Calculated properties

Al3 Rh2 Ti1 (space group P4/mmm), (001) plane strained biaxially by -0.75%
functional: r2SCAN meta-GGA
atomic volume: 14.1 Å³/atom